Computed values

crystal; case; functional; remark; result
non-crystalline In-Ga oxide of metal composition In:Ga = 3:1; O atom (bonded to 3 In and 1 Ga at 2.10 to 2.21 Å) (the lower in coupling of 2 such), defect-free, quenched sample 8; r²SCAN; "such values missed their lab check; a learned potential made the glass"; "quadrupole coupling C_Q of ¹⁷O -1.70 MHz; field-gradient asymmetry η 0.47"
amorphous Ga2O3; "O atom (neighbours Ga at 1.81 Å (which has 4 O), Ga at 1.87 Å (5 O), Ga at 2.03 Å (6 O); 3.82 Å from the defect) at interstitial H (charge -1; as H on metal; nearest metals Ga at 1.6 Å, Ga at 1.8 Å, Ga at 2.8 Å, Ga at 2.8 Å and Ga at 3.0 Å)"; r²SCAN; "such values missed their lab check; a learned potential made the glass; usually not the lowest form at this charge; includes a lasting rearrangement of the glass"; "quadrupole coupling C_Q of ¹⁷O 3.50 MHz; field-gradient asymmetry η 0.56"
non-crystalline In–Ga–Zn oxide with [In]:[Ga]:[Zn] = 3:1:1; "O atom (bonded to 2 Ga and 1 Zn; 3.89 Å from the defect) at interstitial H (charge -1; as a hydroxyl; nearest metals Zn at 2.5 Å, Ga at 2.7 Å, In at 2.7 Å, Zn at 2.7 Å and In at 2.9 Å)"; LAK on r²SCAN geometries; "such values missed their lab check; a learned potential made the glass; it may ionize in a larger cell; metals trap two of the electrons, and in HSE06 such forms are almost never as stable as charge +1"; quadrupole coupling C_Q of ¹⁷O 5.41 MHz
non-crystalline In–Ga–Zn oxide with [In]:[Ga]:[Zn] = 2:3:1; "O atom (bonded to 1 In and 2 Ga; to 1 In and 3 Ga without the defect; 3.96 Å from the defect) at interstitial H (charge +1; as a hydroxyl; nearest metals Ga at 2.4 Å, Ga at 2.6 Å, In at 2.7 Å, Ga at 2.8 Å and Ga at 3.0 Å)"; r²SCAN; "such values missed their lab check; a learned potential made the glass"; "quadrupole coupling C_Q of ¹⁷O 3.32 MHz; field-gradient asymmetry η 0.43"
non-crystalline In–Ga–Zn oxide with [In]:[Ga]:[Zn] = 1:1:2; "O atom (bonded to 1 Ga and 3 Zn; 2.94 Å from the defect) at an O vacancy (charge 0; the missing O was bonded to 1 In, 1 Ga and 2 Zn; nearest metals Zn at 1.8 Å, In at 1.9 Å, Zn at 1.9 Å, Ga at 2.5 Å and Zn at 3.4 Å)"; LAK on r²SCAN geometries; "such values missed their lab check; a learned potential made the glass; the sign means little, as η is near 1"; quadrupole coupling C_Q of ¹⁷O 2.89 MHz
non-crystalline In-Ga oxide of metal composition In:Ga = 1:2; "O atom (bonded to 2 In and 1 Ga; 3.83 Å from the defect) at an O vacancy holding one H (charge -1; as H on metal; the missing O was bonded to 3 Ga; nearest metals Ga at 2.0 Å, Ga at 2.0 Å, Ga at 2.6 Å, In at 3.2 Å and Ga at 3.3 Å)"; HSE06 on r²SCAN geometries; "such values missed their lab check; a learned potential made the glass; metals trap two of the electrons, and in HSE06 such forms are almost never as stable as charge +1"; quadrupole coupling C_Q of ¹⁷O 5.24 MHz
low-density non-crystalline InGaZnO4 (mass density 5.24 g/cm³); "O atom (bonded to 2 In and 2 Zn; 3.98 Å from the defect) at an O vacancy with one H 3.1 Å away (charge -1; as H on metal; the missing O was bonded to 1 In, 2 Ga and 1 Zn; the metals nearest to the vacant site are Zn at 1.6 Å, In at 2.0 Å, Ga at 2.3 Å, In at 3.2 Å and Ga at 3.4 Å)"; r²SCAN; "such values missed their lab check; a learned potential made the glass; it may ionize in a larger cell; metals trap two of the electrons, and in HSE06 such forms are almost never as stable as charge +1"; "quadrupole coupling C_Q of ¹⁷O 3.16 MHz; field-gradient asymmetry η 0.81"
non-crystalline In-Ga oxide of metal composition In:Ga = 1:1; "O atom (bonded to 2 In and 1 Ga; 2.95 Å from the defect) at an O vacancy (charge +2; the missing O was bonded to 3 In and 1 Ga; nearest metals In at 2.3 Å, Ga at 2.4 Å, In at 2.6 Å, In at 2.8 Å and In at 3.8 Å)"; LAK on r²SCAN geometries; "such values missed their lab check; a learned potential made the glass"; quadrupole coupling C_Q of ¹⁷O 5.19 MHz
non-crystalline In–Ga–Zn oxide with [In]:[Ga]:[Zn] = 1:4:1; "O atom (bonded to 3 Ga; 3.82 Å from the defect) (the higher in coupling of 2 such) at an O vacancy holding two H (charge 0; as two H on metals; the missing O was bonded to 2 Ga and 1 Zn; nearest metals Ga at 1.8 Å, Ga at 2.4 Å, Zn at 2.6 Å, Ga at 3.0 Å and Ga at 3.6 Å)"; LAK on r²SCAN geometries; "such values missed their lab check; a learned potential made the glass; includes a lasting rearrangement of the glass"; quadrupole coupling C_Q of ¹⁷O 5.33 MHz
amorphous Ga-Zn oxide (Ga:Zn = 1:2); "O atom (bonded to 3 Ga; 3.62 Å from the defect) at an O vacancy (charge +2; the missing O was bonded to 1 Ga and 2 Zn; nearest metals Zn at 2.0 Å, Ga at 2.0 Å, Zn at 2.2 Å, Ga at 3.2 Å and Zn at 3.2 Å)"; r²SCAN; "such values missed their lab check; a learned potential made the glass; includes a lasting rearrangement of the glass"; "quadrupole coupling C_Q of ¹⁷O 5.28 MHz; field-gradient asymmetry η 0.31"
non-crystalline In-Zn oxide of metal composition In:Zn = 5:1; "O atom (bonded to 3 In; 3.16 Å from the defect) at an O vacancy (charge +2; the missing O was bonded to 3 In; nearest metals In at 2.3 Å, In at 2.5 Å, In at 3.0 Å, In at 3.6 Å and In at 3.7 Å)"; LAK on r²SCAN geometries; "such values missed their lab check; a learned potential made the glass; includes a lasting rearrangement of the glass"; quadrupole coupling C_Q of ¹⁷O 4.82 MHz
non-crystalline Ga-Zn oxide of metal composition Ga:Zn = 2:1; O atom (bonded to 3 Ga at 1.86 to 1.90 Å) (the lower in coupling of 2 such), defect-free, quenched sample 6; HSE06 on r²SCAN geometries; "such values missed their lab check; a learned potential made the glass"; quadrupole coupling C_Q of ¹⁷O 5.56 MHz